r²SCAN+rVV10 gives the interface between Nb (110) and HfO₂ (100) (polar orthorhombic hafnia structure) an interlayer distance at the interface of 1.43 angstrom.
r²SCAN+rVV10 gives the interface between Zn (0001) and CaWO₄ (001) (scheelite type) an interlayer distance at the interface of 2.71 angstrom.
r²SCAN+rVV10 predicts that the interface between Ta (110) and CaF₂ (111) (fluorite type) has an interlayer distance at the interface of 2.31 angstrom.
r²SCAN+rVV10 gives V(110) on ZrO2(001) (baddeleyite structure) an interlayer distance at the interface of 1.23 angstrom.
r²SCAN+rVV10 predicts that the interface between Ce (001) and LiF (110) (rock salt type) has an interlayer distance at the interface of 2.52 angstrom.
r²SCAN+rVV10 gives the interface between V (110) and Sr-terminated SrHfO₃ (101) (orthorhombic perovskite type) an interlayer distance at the interface of 2.35 angstrom.
r²SCAN+rVV10 predicts that the interface between Au (001) and TeO₂ (101) (paratellurite type) has an interlayer distance at the interface of 2.36 angstrom.
r²SCAN+rVV10 gives Hf(0001) on ThO2(111) (fluorite structure) an interlayer distance at the interface of 1.37 angstrom.
r²SCAN+rVV10 gives La(001) on SrF2(111) (fluorite structure) an interlayer distance at the interface of 2.56 angstrom.
r²SCAN+rVV10 predicts that the interface between W (110) and LaPO₄ (010) (monazite type) has an interlayer distance at the interface of 2.18 angstrom.
r²SCAN+rVV10 predicts that the interface between Mo (110) and CaTiO₃ (100) (orthorhombic perovskite type) has an interlayer distance at the interface of 1.45 angstrom.
r²SCAN+rVV10 predicts that the interface between Ta (110) and CaZrO₃ (001) (orthorhombic perovskite type) has an interlayer distance at the interface of 1.99 angstrom.
r²SCAN+rVV10 predicts that the interface between Ni (001) and In₂O₃ (0001) (corundum structure) has an interlayer distance at the interface of 1.78 angstrom.
r²SCAN+rVV10 predicts that Cr(110) on ZrO2(001) (tetragonal zirconia structure) has an interlayer distance at the interface of 1.63 angstrom.
r²SCAN+rVV10 gives the interface between Pt (001) and CaSnO₃ (001) (orthorhombic perovskite type) an interlayer distance at the interface of 1.94 angstrom.
r²SCAN+rVV10 gives the interface between Mg (0001) and YF₃ (111) (β-YF3 type) an interlayer distance at the interface of 2.00 angstrom.
r²SCAN+rVV10 predicts that Nb(110) on NaTaO3(120) (orthorhombic perovskite structure) has an interlayer distance at the interface of 1.27 angstrom.
r²SCAN+rVV10 predicts that the interface between W (110) and HfO₂ (100) (polar orthorhombic hafnia structure) has an interlayer distance at the interface of 1.52 angstrom.
r²SCAN+rVV10 gives the interface between V (110) and KMgF₃ (110) (cubic perovskite type) an interlayer distance at the interface of 1.59 angstrom.
r²SCAN+rVV10 predicts that the interface between TiAl (101) and MgF₂ (101) (rutile type) has an interlayer distance at the interface of 2.24 angstrom.
r²SCAN+rVV10 predicts that the interface between Cr (110) and ZrSiO₄ (101) (zircon type) has an interlayer distance at the interface of 1.95 angstrom.
r²SCAN+rVV10 gives the interface between Rh (001) and BeAl₂O₄ (100) (olivine type) an interlayer distance at the interface of 1.79 angstrom.
r²SCAN+rVV10 gives Au(001) on YOF(0001) (rhombohedral oxyfluoride structure) an interlayer distance at the interface of 2.68 angstrom.
r²SCAN+rVV10 predicts that Pt(001) on BeO(11−20) (wurtzite structure) has an interlayer distance at the interface of 2.16 angstrom.
r²SCAN+rVV10 predicts that the interface between Re (0001) and TiO2-terminated SrTiO₃ (001) (cubic perovskite type) has an interlayer distance at the interface of 1.83 angstrom.
r²SCAN+rVV10 predicts that the interface between Ni (001) and MgWO₄ (010) (wolframite type) has an interlayer distance at the interface of 1.92 angstrom.
r²SCAN+rVV10 gives W(110) on ScPO4(100) (zircon structure) an interlayer distance at the interface of 2.09 angstrom.
r²SCAN+rVV10 predicts that the interface between Ir (001) and CaWO₄ (112) (scheelite type) has an interlayer distance at the interface of 1.39 angstrom.
r²SCAN+rVV10 predicts that the interface between Ru (0001) and ZrO₂ (001) (tetragonal zirconia structure) has an interlayer distance at the interface of 1.79 angstrom.
r²SCAN+rVV10 gives the interface between Rh (001) and BeO (101̄0) (wurtzite type) an interlayer distance at the interface of 2.23 angstrom.
r²SCAN+rVV10 predicts that the interface between Re (0001) and CaWO₄ (001) (scheelite type) has an interlayer distance at the interface of 1.59 angstrom.
r²SCAN+rVV10 predicts that the interface between Nb (110) and TiO2-terminated BaTiO₃ (001) (cubic perovskite type) has an interlayer distance at the interface of 1.81 angstrom.